Computed values

- ScZrRuCo in P4mm, tetragonal: PET-OMat-S (machine-learned potential) minimum optical phonon frequency ω_min at the Γ point (imaginary modes negative) 120.4 1/cm
- MnCo in Pmma, orthorhombic, +1% biaxial strain in the (001) plane: HSE06 minimum optical phonon frequency ω_min at the Γ point (imaginary modes negative) 158.1 1/cm